First-principles data

crystal  symmetry  functional  elongation of the Wulff shape  equilibrium crystal shape (ECS) flatness  surface area fraction of the dominant form on the equilibrium crystal shape [%]  Wulff-averaged surface energy [J/m2]  nanoparticle formation energy (size 5 nm) [eV/atom]  sphericity Ψ of the equilibrium particle shape
Zn₂SiO₄-III  -  DFT (r2SCAN)  1.1  1.02  47  0.86  -2.155  0.85
ZnCN₂  I4̄2d  r²SCAN+rVV10  2.48  1  64  0.70  -0.082  0.81